Simulation summary

We ran BLYP on a matlockite-type BaFI(100) slab [P4/nmm] (film thickness 9.2 Å) (remark: doubtful: it includes the strain energy of another functional's geometry) and found that its surface energy is 0.2 J/m². We ran optB88-vdW on a Zr4NiGa(100) slab [I422] (film thickness 10.0 Å) (remark: doubtful: it includes the strain energy of another functional's geometry) and found that its surface energy is 2.1 J/m². When a CaNiAsN(100) slab [P4/nmm] (film thickness 3.7 Å) is calculated with DFT-PBEsol, the surface energy is 1.1 J/m². We ran DFT-r2SCAN on a Ti4Al3(0001) slab [P6_3/m] (film thickness 4.5 Å) and found that its surface energy is 1.9 J/m².